First-principles data

## tetragonal PdVNb6 (I4/mmm), (100) surface plane, 9.1 Å film
r2SCAN results
average nearest-neighbor distance: 2.694 Å
film thickness t from the outermost nuclear positions: 6.809 Å
minimum interatomic distance: 2.641 Å

## tetragonal Pt2HfSi2 (I4/mmm), (100) surface plane, 5.9 Å film
r2SCAN results
average nearest-neighbor distance: 2.472 Å
film thickness t from the outermost nuclear positions: 4.739 Å
minimum interatomic distance: 2.340 Å

## tetragonal PdRhLa4 (P4/mcc), (101) surface plane, 4.7 Å film
r2SCAN results
average nearest-neighbor distance: 2.789 Å
film thickness t from the outermost nuclear positions: 3.420 Å
minimum interatomic distance: 2.655 Å

## BiTeS (C2/m), (001) surface, 11.3 Å film
PBEsol results
average nearest-neighbor distance: 2.601 Å
film thickness t from the outermost nuclear positions: 8.347 Å
minimum interatomic distance: 2.524 Å

## Fe4IrAl5, (110) film, about 8 Å thick, with Zn for the outermost Al
PBEsol results
average nearest-neighbor distance: 2.495 Å
separation of the outermost nuclei along the surface normal: 7.150 Å
minimum distance d_min from a substitution site to any atom in the rest of the slab: 2.524 Å

## monoclinic AlAg2La8 (C2/m), (110) surface plane, 4.9 Å film
r2SCAN results
average nearest-neighbor distance: 3.205 Å
film thickness t from the outermost nuclear positions: 3.168 Å
minimum interatomic distance: 3.096 Å

## SnPtS2Se2 (Cm), sheet, 4 layers
HSE06+D3 results
average nearest-neighbor distance: 2.456 Å
separation of the outermost nuclei along the surface normal: 20.70 Å
average interlayer spacing: 5.940 Å

## cubic Co3Si (Pm-3m), (111) surface plane, 11.9 Å film
r2SCAN results
average nearest-neighbor distance: 2.437 Å
film thickness t from the outermost nuclear positions: 10.05 Å
minimum interatomic distance: 2.416 Å

## monoclinic CuBaSbSe3 (P2_1/m), (010) surface plane, 8.2 Å film
HSE06 results
average nearest-neighbor distance: 2.604 Å
film thickness t from the outermost nuclear positions: 6.874 Å
minimum interatomic distance: 2.357 Å

## Sc4AsSe4 (I4/m), (001) surface, 10.8 Å film
r2SCAN results
average nearest-neighbor distance: 2.631 Å
film thickness t from the outermost nuclear positions: 8.844 Å
minimum interatomic distance: 2.613 Å

## Ir2Rh (Immm), (001) surface, 4.0 Å film
r2SCAN results
average nearest-neighbor distance: 2.530 Å
film thickness t from the outermost nuclear positions: 2.469 Å
minimum interatomic distance: 2.469 Å

## B2 CoZr, (110) surface plane, 11.1 Å film
r2SCAN results
remark: not the ground state
average nearest-neighbor distance: 2.692 Å
film thickness t from the outermost nuclear positions: 9.165 Å
minimum interatomic distance: 2.568 Å

## monoclinic NbYO4 (P2/c), (010) surface plane, 16.2 Å film
PBEsol results
average nearest-neighbor distance: 1.941 Å
film thickness t from the outermost nuclear positions: 15.45 Å
minimum interatomic distance: 1.833 Å

## Al5Ni2PtCo2, thin (101)-oriented layer, about 8 Å thick (on the ordered crystal's own axes), with Si for the outermost Al
PBEsol results
average nearest-neighbor distance: 2.420 Å
separation of the outermost nuclei along the surface normal: 7.914 Å
minimum distance d_min from a substitution site to any atom in the rest of the slab: 2.344 Å

## trigonal InCuAgAu (P3m1), (11-20) surface plane, 4.5 Å film
r2SCAN results
average nearest-neighbor distance: 2.607 Å
film thickness t from the outermost nuclear positions: 3.774 Å
minimum interatomic distance: 2.372 Å

## Hf3ZrC2Sn2 (P3m1), (11-20) surface, 8.3 Å film
r2SCAN results
average nearest-neighbor distance: 2.396 Å
film thickness t from the outermost nuclear positions: 6.780 Å
minimum interatomic distance: 2.145 Å